Simulation summary

amorphous SiO2 surface model (OH coverage = 4.1 nm⁻²), band of the O-H stretch of hydrogen-bonded OH bonded to Si (the higher in wavenumber of 2 such; 2 modes per cell) at the reacting site after the step O-H* + SiMe3Cl → O-SiMe3* + HCl, 1.5 nm² surface cell
functional: r2SCAN+rVV10
remark: such values missed their lab check in r2SCAN+rVV10; one small patch, and a learned potential made the glass; the product may have lower forms; rough for a hydrogen-bonded group
Morse-corrected vibrational frequency: 3376 cm-1

cyclo-CH2CH2CH2CH2CHCH_ads at the Co(0001) surface
functional: rev-vdW-DF2
remark: this method missed its lab check on binding energies
harmonic Gibbs free energy of adsorption at 10 Pa and 200 °C: 0.18 eV
harmonic Gibbs free energy of adsorption at 10 Pa and 300 °C: 0.45 eV
harmonic Gibbs free energy of adsorption at 10 Pa and 400 °C: 0.72 eV

an NbOI2-type monolayer of NbOBr2, at -4% biaxial strain, relaxed from a polar start
functional: r2SCAN meta-GGA
remark: not checked against measurements; it has no polar well
lattice constant along the metal-oxygen chain axis: 3.730 Å
lattice constant along the halogen-bridged axis: 6.752 Å
distance between the top and bottom atomic planes: 4.25 Å
metal dimerization (long minus short metal-metal distance across the halogen bridges): 0.888 Å
2D stress along the metal-oxygen chain axis (positive if tensile): -7.08 N/m
2D stress along the halogen-bridged axis (positive if tensile): -3.25 N/m

SiH3OC(CH3)(CHC(CH3)(O))_ad → acac_ad + SiH3_ad on CoSi2(111) (Si termination), acac: acetylacetonate
functional: optB88-vdW//rev-vdW-DF2
remark: the same calculation in rev-vdW-DF2 missed its lab check
apparent activation energy relative to the gas-phase reactant: -0.53 eV

corundum (Al2O3), Pd-on-Al substitution (Pd_Al), spin state with total moment 0 μB for defect charge +1 and 1 μB for defect charge 0
functional: DD-r2SCAN
mass-weighted displacement ΔQ between charge states +1 and 0: 1.41 amu^½ Å
largest atomic displacement between the +1 and 0 charge states: 0.16 Å

t-phase ZrO2 (space group P42/nmc) with 6.25 cation% Lu and 6.25 cation% Nb, cell and ions relaxed to zero stress, single Zr28Lu2Nb2O64 SQS cell
functional: DFT (PBEsol)
remark: not checked against measurements
calculated band-gap energy (counting any defect levels): 3.16 eV

amorphous InGaZnO4 (cooled at 270 K/ps), O atom (bonded to 2 In and 2 Ga; to 1 In and 2 Ga without the defect; 3.32 Å from the defect) at interstitial H (charge -1; as a hydroxyl; nearest metals Ga at 2.6 Å, Zn at 2.6 Å, Ga at 2.7 Å, Zn at 2.7 Å and In at 3.0 Å)
functional: LAK on r2SCAN geometries
remark: such values missed their lab check; a learned potential made the glass; it may ionize in a larger cell; metals trap two of the electrons, and in HSE06 such forms are almost never as stable as charge +1; includes a lasting rearrangement of the glass
electric quadrupole coupling constant C_Q of the O-17 nucleus: 2.20 MHz

Sc-substituted polar orthorhombic ZrO2 with Sc on 6.25% of cation sites and 1.56% of the O sites vacant to compensate it, (001) epitaxial film, biaxial strain of +1%, alloy modelled by one Zr30Sc2O63 SQS, spatially uniform switching by oxygen transit through the metal planes, via Pbcm
functional: HSE06 on r2SCAN+rVV10 geometries
remark: not checked against measurements
energy barrier to polarisation reversal, ΔEb: 170.3 meV per formula unit